DFT results

Si3≡C• dangling bond near the SiO2/4H-SiC(11-20) interface, 0.9 Å into the 4H-SiC from interface 2 / hybrid DFT (HSE06) (remark: one site in one model) / total spin magnetization in charge state +1: 0.00 Bohr magnetons / minimum bond length at the C atom (C–Si bond), charge state +1: 1.881 Å / intrinsic atomic orbital (IAO) partial charge of C in charge state +1: -0.58 e
interstitial hydrogen near the interface between SiO2 and Si(110), depth 1.5 Å in Si (interface 1), bonded to 2 Si in charge state +1 and to 1 Si in charge state -1 / hybrid DFT (HSE06) (remark: one site in one model) / total spin magnetization in charge state +1: 0.00 Bohr magnetons / minimum bond length at the H atom (H–Si bond), charge state +1: 1.599 Å / intrinsic atomic orbital (IAO) partial charge of H in charge state +1: -0.15 e
oxygen vacancy (V_O) in the vicinity of the Al2O3/Ge(001) interface, amorphous Al2O3 side, 3.5 Å from Ge/Al2O3 interface 1 at the upper Ge(001) face, site coordinated to 3 Al / hybrid DFT (HSE06) (remark: one site in one model) / total spin magnetization in charge state +2: 0.00 Bohr magnetons / nearest Al–Al spacing across the vacancy for q = +2: 2.65 Å
carbon substituting for sulfur in a free-standing 2H Janus MoSSe single layer / hybrid DFT (HSE06) (remark: such sites, shapes and spins missed their lab check) / M_tot (spin only, q = +1): 1 Bohr magnetons / nearest-neighbour C–Mo distance in charge state +1: 1.98 Å / Bader charge of the C atom in charge state +1: -0.91 e / M_tot (spin only, q = 0): 0.0 Bohr magnetons / nearest-neighbour C–Mo distance in charge state 0: 2.01 Å / Bader charge of the C atom in charge state 0: -0.90 e
O-vacancy defect with 2 added H near the interface of amorphous SiO2 on amorphous InGaZnO4, model 2, at a depth of 0.5 Å in amorphous SiO2 from interface 2 / hybrid DFT (HSE06) (remark: one site in one model; the passivant doesn't stay bonded at the defect) / total spin magnetization in charge state +4: 0.00 Bohr magnetons
vacancy of W beside O on Se's site in free-standing monolayer 2H-WSe2 / hybrid DFT (HSE06) (remark: such sites, shapes and spins missed their lab check) / M_tot (spin only, q = +1): 1 Bohr magnetons / nearest-neighbour O–W distance in charge state +1: 1.94 Å / Bader charge of the O atom in charge state +1: -1.08 e / nearest-neighbour O–W distance in charge state 0: 1.94 Å / Bader charge of the O atom in charge state 0: -1.07 e / M_tot (spin only, q = -1): 1 Bohr magnetons
N-decorated O vacancy near the interface of amorphous HfO2 on amorphous InGaZn4O7, at a depth of 1.0 Å in amorphous HfO2 from interface 1 / hybrid DFT (HSE06) (remark: one site in one model) / total spin magnetization in charge state +1: 0.00 Bohr magnetons / minimum bond length at the N atom (N–O bond), charge state +1: 1.487 Å / intrinsic atomic orbital (IAO) partial charge of N in charge state +1: -0.73 e
V_O with H and F added, near the amorphous HfO2/amorphous In3GaZn2O8 interface, at a depth of 0.5 Å in amorphous In3GaZn2O8 from interface 1 / hybrid DFT (HSE06) (remark: one site in one model) / total spin magnetization in charge state 0: 0.00 Bohr magnetons
O vacancy with 2 of its neighboring O swapped for 2 N, near the a-Al2O3/a-In3GaZn2O8 interface, at a depth of 0.4 Å in amorphous Al2O3 from interface 1 / hybrid DFT (HSE06) (remark: one site in one model) / total spin magnetization in charge state +1: 1 Bohr magnetons / max. Hirshfeld spin per atom (N, q = +1): 0.81 Bohr magnetons
Ga dangling bond back-bonded to three N atoms near the interface of Si3N4 on the polar faces of Al0.25Ga0.75N, in the Al0.25Ga0.75N layer, 0.6 Å from its metal-polar (0001) boundary with Si3N4 (interface 1) / hybrid DFT (HSE06) (remark: one site in one model) / total spin magnetization in charge state 0: 1 Bohr magnetons / minimum bond length at the Ga atom (Ga–N bond), charge state 0: 1.979 Å / intrinsic atomic orbital (IAO) partial charge of Ga in charge state 0: 0.56 e / max. Hirshfeld spin per atom (Ga, q = 0): 0.46 Bohr magnetons
vanadium on Mo's site beside O on S's site in free-standing monolayer 2H-MoS2 / hybrid DFT (HSE06) (remark: the spin is unsure; such sites, shapes and spins missed their lab check) / M_tot (spin only, q = +1): 2 Bohr magnetons
an O vacancy with 2 N in place of 2 O beside it near the interface of amorphous HfO2 on amorphous In2O3, 2.4 Å into the amorphous In2O3 from interface 1 / hybrid DFT (HSE06) (remark: one site in one model) / total spin magnetization in charge state 0: 0.00 Bohr magnetons